Simulation summary

## bare Cu(111) slab, surface Cu atom (bonded to 9 Cu, and to Cl of the adsorbate; 0.1 Å above the adsorbate-free surface's top heavy atom; one of 3 alike) beside intact adsorbed Al2Cl6, coverage = 1.14/nm2
r2SCAN+rVV10 results
remark: partly dissociated, with a bond stretched by over 18%; at best metastable, as a reacted form is lower
smallest bonded Cu–Cu distance: 2.52 Å
largest bonded Cu–Cu distance: 2.55 Å
Cu(surface)-Cl(adsorbate) bond distance: 2.56 Å